First-principles data

compound & case & functional & remark & tensile surface stress along the 4.58 Å in-plane lattice vector (compression negative) [N/m] & in-plane surface stress normal to the 4.58 Å lattice vector (positive = tensile) [N/m] & absolute shear surface stress along the 4.58 Å lattice vector [N/m] \\
\hline
a free-standing (101) film of 7 cation layers cut from rutile (P42/mnm) TiO2 & bare & r2SCAN+rVV10 & not checked against measurements & 0.47 & 0.31 & 0.05 \\